r²SCAN gives a trirutile V2WO6(001) slab (12.9 Å thin film) (remark: doubtful: it includes the strain energy of another functional's geometry) a surface energy γ of 1.52 J/m^2.

HSE06 predicts that a neutral vacancy on the Au sublattice (8-fold site) in tetragonal BiGa4Au3Sr2 (P-4m2) (30-atom supercell, elemental reference states) (remark: doubtful: it includes the strain energy of another functional's geometry) has a defect formation enthalpy ΔHf of 0.58 eV.

HSE06 predicts that Mg8Bi (I4/mmm) has a density of states within about 0.2 eV of the Fermi energy of 0.353 states/eV per atom.

PBEsol predicts that monoclinic La4SeS3O4 (Cm) has a ρ of 5.728 g/cc, an average nearest-neighbor distance of 2.303 Å, a lattice constant a of 5.900 Å, a lattice parameter b of 13.24 Å, a cell length c of 5.897 Å and a conventional-cell β of 90.06 deg.

HSE06 predicts that a trigonal RhBaTeO6(11-20) slab (P312) (5.2 Å thin film) has a maximum local spin moment of 0.411 μB.

MACE-MPA-0 (machine-learned potential) gives Si substituting for Al in Ti6RuAlC4 (P-6m2) (1 in 4) a substitution energy of -0.24 eV.

r2SCAN+D4+SOC predicts that Te substituting for P (site 1 of 2) in B7N5P2 (R3m) (16.7% Te) has a density of states within about 0.4 eV of the Fermi energy of 0.081 states/eV per atom.

PET-MAD-S 1.6 (machine-learned potential) gives Pd5BiSe2 (I4/mmm) (remark: doubtful: it includes the strain energy of another functional's geometry) a ΔEf of -0.26 eV/atom.

HSEsol predicts that an orthorhombic Cd2MgSe3(010) slab (Imm2) (19.2 Å thin film) has a computed direct gap Eg,dir of 2.271 eV.

PBEsol+SOC predicts that a neutral As vacancy (site 1 of 2) in B4PAs2Sb (R3m) (32-atom cell) has a total magnetic moment per cell of 0.998 μB and a maximum absolute local orbital moment of 0.000 μB.

HSE06 predicts that the (11-20) surface of Cs3GaF6 (R-3) (6.7 Å film) has a computed direct gap Eg,dir of 6.731 eV.

PBEsol predicts that a neutral Ni-on-Al antisite (9-fold site) in trigonal Al5NiLa3 (P31m) (supercell of 27 atoms) has a density of states within about 0.4 eV of the Fermi energy of 0.661 states/eV per atom.